Within r2SCAN+rVV10, Rb₂SnS₃ (No. 12) is found to have an enthalpy of formation of -1.12 eV/atom.
Rb₂Zn(SeO₃)₂ (No. 166) was studied in DFT (r2SCAN), where its enthalpy of formation equals -1.43 eV/atom.
Within DFT (r2SCAN), VFe₂Pt₈ (No. 12) is found to have an enthalpy of formation of -0.35 eV/atom.
Fr3P2 (C2/c) was studied in r2SCAN+rVV10, where its enthalpy of formation equals -0.44 eV/atom.
Within DFT (r2SCAN), Pd₃Zn₂Al₂ (No. 166) is found to have an enthalpy of formation of -0.65 eV/atom.
CaMg₃₀MnO₃₂ (No. 123) was studied in r2SCAN+U, where its enthalpy of formation equals -3.00 eV/atom.
CsRaSiO₃(OH) (No. 4) was studied in DFT (r2SCAN), where its enthalpy of formation equals -2.49 eV/atom.
Within DFT (r2SCAN), CoUSe₃ (No. 62) is found to have an enthalpy of formation of -1.03 eV/atom.